compound	symmetry	functional	average volume per atom [Å3/atom]
MoSeTe	C2/m	rVV10	24.2